DFT results

* YCu4Si3 [P4/mmm]: r2SCAN product λ⟨ω²⟩ of EPC constant and mean square phonon frequency 208 meV², Allen-Dynes logarithmic average frequency ωln (r2SCAN, any SOC correction included) 20.2 meV
* dizirconium silicide [I4/mcm, #140]: r2SCAN product λ⟨ω²⟩ of EPC constant and mean square phonon frequency 132 meV², Allen-Dynes logarithmic average frequency ωln (r2SCAN, any SOC correction included) 21.4 meV
* La2Sn5 [Cmmm]: Eliashberg theory (on r²SCAN's linear response, with PBEsol's spin-orbit correction) product λ⟨ω²⟩ of EPC constant and mean square phonon frequency 45.4 meV², Allen-Dynes logarithmic average frequency ωln (r2SCAN, any SOC correction included) 7.7 meV
* Lu3Pd4 [R-3, #148]: r2SCAN product λ⟨ω²⟩ of EPC constant and mean square phonon frequency 23.4 meV², logarithmic moment ω_log of the Eliashberg spectral function at the r2SCAN level 7.4 meV
* Sc4SbTe3 [I4/mmm]: Eliashberg theory (on r²SCAN's linear response, with PBEsol's spin-orbit correction) product λ⟨ω²⟩ of EPC constant and mean square phonon frequency 103 meV², Allen-Dynes logarithmic average frequency ωln (r2SCAN, any SOC correction included) 13.7 meV
* Ni5Si3 [P63/mcm]: r2SCAN product λ⟨ω²⟩ of EPC constant and mean square phonon frequency 150 meV², Allen-Dynes logarithmic average frequency ωln (r2SCAN, any SOC correction included) 16.4 meV
* CoIn3 [P4_2/mnm, #136]: r2SCAN product λ⟨ω²⟩ of EPC constant and mean square phonon frequency 39.1 meV², Allen-Dynes logarithmic average frequency ωln (r2SCAN, any SOC correction included) 10.5 meV
* Cu7Ag [Pmmm]: r2SCAN product λ⟨ω²⟩ of EPC constant and mean square phonon frequency 49.3 meV², Allen-Dynes logarithmic average frequency ωln (r2SCAN, any SOC correction included) 16.6 meV
* Ba3Nb2S7 [I4/mmm, #139]: r2SCAN product λ⟨ω²⟩ of EPC constant and mean square phonon frequency 150 meV², Allen-Dynes logarithmic average frequency ωln (r2SCAN, any SOC correction included) 17.1 meV
* Ba4Nb3O10 [I4/mmm, #139]: r2SCAN product λ⟨ω²⟩ of EPC constant and mean square phonon frequency 454 meV², Allen-Dynes logarithmic average frequency ωln (r2SCAN, any SOC correction included) 32.9 meV
* Pt8Au [Immm]: Eliashberg theory (on r²SCAN's linear response, with PBEsol's spin-orbit correction) product λ⟨ω²⟩ of EPC constant and mean square phonon frequency 63.1 meV², Allen-Dynes logarithmic average frequency ωln (r2SCAN, any SOC correction included) 10.5 meV
* ScPt7Ge2 [I4/mmm]: r2SCAN product λ⟨ω²⟩ of EPC constant and mean square phonon frequency 41.6 meV², logarithmic moment ω_log of the Eliashberg spectral function at the r2SCAN level 12.0 meV